[rev-vdW-DF2] α-cristobalite SiO2(101) surface with 4.9 single silanol groups per nm², band of the C-H stretch of CH3 bonded to N (one mode per cell) at the reacting site after the step O-H* + HfCp(NMe2)3 → O-Hf(NMe2)3* + CpH, 1.6 nm² surface cell (remark: the product may have lower forms): d_avg of the bonds involved in the stretching mode = 1.097 Å
[rev-vdW-DF2] reaction Co(EtCp)2* → Co(cyclo[C(CHCH3)CHCHCHCH])(EtCp)* + H* on Si-terminated CoSi2(111) precovered with 16.1 Si per nm², supercell area of 1.49 nm² (remark: this method missed its lab check on clean surfaces' barriers): activation barrier relative to the adsorbed reactant = 1.27 eV, transition-state energy relative to the gas-phase reactant = -0.47 eV
[LAK on r²SCAN geometries] amorphous ternary oxide containing indium and gallium in a mole ratio of 1 to 5, Ga atom (bonded to 4 O; to 5 O without the defect; 3.56 Å from the defect) at an O vacancy (charge 0; the missing O was bonded to 1 In and 2 Ga; nearest metals In at 1.4 Å, Ga at 1.5 Å, Ga at 2.5 Å, In at 3.4 Å and Ga at 3.6 Å) (remark: such values missed their lab check; a learned potential made the glass; the sign means little, as η is near 1): ⁷¹Ga C_Q = 12.0 MHz
[r²SCAN ΔSCF] W(110)/a-SiO2/W(110) (+1.8 O/nm²), O atom (bonded to 1 Si at 1.58 Å and 1 Al at 1.74 Å with an angle of 142°; bonded to the added Al; 3.6 Å into the amorphous SiO2 from the electrode's outer plane) at Al on Si's site (3.0 Å into the amorphous SiO2 from the electrode's outer plane) in a stack (remark: atoms' shifts narrowly missed their lab check; one small model of the interface; the stack has a lower, rebuilt form; includes a wider rearrangement of the stack; the oxide's binding energies are probably too high): O 1s BE (vs. EF, calibrated to one measured line) = 531.53 eV
[HSE06-D3(BJ)//r²SCAN+rVV10] HfF4 (100), ligand transfer F* + AlH(CH3)2 → H* + AlF(CH3)2, which hands H to a top Hf atom (originally bonded to 6 F), 1.52 nm² supercell (remark: not checked against measurements): pre-reaction adsorption energy, negative for a bound state = -1.85 eV, ΔEr from isolated reactants to desorbed products = 0.41 eV, energy of the adsorbed products relative to the separated reactants, before desorption = -1.56 eV, reaction energy of the product desorption step = 1.97 eV
[r²SCAN ΔSCF on r²SCAN+rVV10 geometries] hydroxylated rutile SnO2(110) with terminal OH groups at 4.7 per nm² and bridging OH groups at 4.7 per nm², C atom (in C2H5Zn; bonded to 3 H and C) of the adsorbed product of the step O-H* + ZnEt2 → O-ZnEt* + C2H6, coverage 0.78 × 10¹⁴ cm⁻² (remark: its lab check passed, but had no case like this; the product may have lower forms): C 1s binding energy (referenced to the vacuum level of the adsorbate-free surface, calibrated to one measured line) = 289.46 eV
[HSE06] argutite (GeO2), Hg on the Ge site, charge -1, spin 1/2, about D2h symmetry, nucleus: O with 2 Ge at 1.83 to 1.85 Å and 1 Hg at 2.09 Å, 2.09 Å from the atom with the most spin, mean of 4 alike: atomic p spin population ρp (PAW sphere) = 0.143 electrons
[r2SCAN] alpha-Al2O3, complex of Mg on the Al site and C on the Al site, lowest-energy configuration for each charge state (remark: its two charges lie on unlike sites or axes; not checked against measurements): (1+/0) CTL above the VBM = 0.29 eV, pressure coefficient of the energy separation from the VBM up to the (+1/0) level = -8 meV/GPa, pressure coefficient of the depth of the (+1/0) charge transition level below the conduction band edge = 58 meV/GPa
[r²SCAN+rVV10//rev-vdW-DF2] H loss from SiH2Cl2* to give SiHCl2* and H* on the Si-terminated (110) facet of Mo3Si already carrying 14.8 F adatoms per nm², supercell area of 1.35 nm² (remark: the same calculation in rev-vdW-DF2 missed its lab check on clean surfaces' barriers; the surface itself rearranges; the layer rearranges into a higher form than its reference, and a lower one may exist; the layer rearranges into a lower form than its reference; the layer has a lower arrangement that the search missed; counts from the reactant's rearranged layer; may include a further rebuilding of the surface): reverse activation energy relative to the separately adsorbed products = 1.75 eV
[ωB97M-V/C-PCM//B3LYP-D4] rupture of the Si–N linkage upon H2F3⁻ attack on Si(OH)3–NHSi(OH)3 (a molecular model of silicon nitride) in aqueous media, 3 added explicit waters, c(etchant) = 1 mol/L, along the associative path (remark: this method missed its lab check; ωB97M-V's Si-N barriers are far below those from measured etch rates): Gibbs energy of activation at 25 °C taken as the largest increase from the reactants or any preceding minimum = 40.6 kJ mol⁻¹, log10 of the Eyring rate constant per bond (s⁻¹) at 25 °C and 1 M etchant = 5.7
[r²SCAN+rVV10 on r²SCAN geometries] single interstitial W atom in a-LaAlO3, +4 charge state, Fermi level at the middle of the gap, averaged over supercells using the most stable site in each (remark: not checked against measurements; a learned potential made the glass): E_sol (ref. bulk W) = 1.36 eV, solution energy relative to an isolated W atom = -6.99 eV
[rev-vdW-DF2] one iridium atom incorporated on the titanium sublattice of Ti5Si3 at 0.2 Å below the Si/Ti-terminated (0001) face (remark: this method missed its lab check on pure metals): ΔE_sub (Ir from Ir(s), Ti to Ti(s)) = -0.64 eV, energy of segregation from the corresponding site 5.1 Å deep to this site (negative if favorable) = -1.04 eV